{"compound": "Al₆CuNi₃Pt₂", "space_group": "Cm", "method": "HSE06 hybrid DFT", "near-Fermi-level density of states (DOS, window half-width ≈ 0.4 eV) [states/eV per atom]": 0.222}
{"compound": "MoPdTa₂", "space_group": "P4/mmm", "method": "r2SCAN+SOC", "near-Fermi-level density of states (DOS, window half-width ≈ 0.4 eV) [states/eV per atom]": 0.763}
{"compound": "NbS2F2", "space_group": "P-1", "system": "sheet, 1 layer", "method": "SG4", "EA [eV]": 3.55}
{"compound": "Bi₃Te₄", "space_group": "R3̄m", "method": "HSEsol", "calculated Eg [eV]": 0.00}
{"compound": "AsBa₂GaPd₆(112̄0)", "space_group": "R3̄m", "system": "9.9 Å thick", "method": "PET-MAD-S 1.6 (machine-learned potential)", "surface energy per unit area [J m⁻²]": 0.96}
{"compound": "Ag₂As₂CaLi₂", "space_group": "R3̄m", "method": "HSE06 hybrid DFT", "near-Fermi-level density of states (DOS, window half-width ≈ 0.4 eV) [states/eV per atom]": 0.056}
{"compound": "AsLa₄Te₇", "space_group": "P4̄m2", "system": "Asᵢ⁰ center, 24-atom supercell", "method": "HSE06 hybrid DFT", "remark": "doubtful: the cell's symmetry or starting geometry may have kept it from a lower structure", "near-Fermi-level density of states (DOS, window half-width ≈ 0.4 eV) [states/eV per atom]": 0.280}
{"compound": "Cu₂FeNi(110)", "space_group": "P4mm", "system": "7.1 Å thick", "method": "DFT-LDA", "near-Fermi-level density of states (DOS, window half-width ≈ 0.2 eV) [states/eV per atom]": 0.855, "spin polarisation near the Fermi level [%]": -51.38, "largest on-site spin moment [μB]": 2.814}
{"compound": "Ca2Au2MgZn3Ga2", "space_group": "C2", "method": "DFT (PBEsol)", "bulk modulus [GPa]": 64}
{"compound": "InIrO₈Sc₂", "space_group": "Cmmm", "method": "r2SCAN+D3(BJ)-ATM", "near-Fermi-level density of states (DOS, window half-width ≈ 0.4 eV) [states/eV per atom]": 0.408}
{"compound": "rock-salt MnN", "space_group": "Fm3̄m", "system": "Nb_Mn center, site fraction 1/16", "method": "SevenNet-l3i5 (machine-learned potential)", "remark": "not the ground state", "energy of substitution [eV]": -0.79}
{"compound": "ordered Ba₀.₅Sr₀.₅ZnSn", "space_group": "P3̄m1", "system": "Zn_Sn⁰ center, 24-atom cell, μi = μi(pure element)", "method": "r2SCAN meta-GGA", "defect formation enthalpy ΔHf [eV]": 1.52}
{"compound": "AgPdZn₂(110)", "space_group": "Fm3̄m", "system": "6.5 Å thick", "method": "HSE06 hybrid DFT", "E_vac − EF [eV]": 4.51}
{"compound": "Ag₄Mg₈Y", "space_group": "C2/m", "method": "r2SCAN+rVV10", "near-Fermi-level density of states (DOS, window half-width ≈ 0.4 eV) [states/eV per atom]": 0.464}
{"compound": "ZnBi2F8", "space_group": "C2/m", "system": "(010) surface, 11.0 Å film", "method": "HISS", "remark": "doubtful: the cell may not be fully relaxed", "calculated Eg (direct) [eV]": 6.381}
{"compound": "MnSb₂Yb", "space_group": "P4/nmm", "system": "Pb_Sb center (8-fold site), site fraction 1/16", "method": "DFT (PBEsol)", "remark": "doubtful; 4f moments left out", "cell spin magnetic moment [μB]": 0.148, "largest on-site spin moment [μB]": 3.187}